DFT results

rhombohedral SrSnTe$_{2}$ [R-3m] | evGW0@r²SCAN | calculated minimum direct band gap: 1.770 eV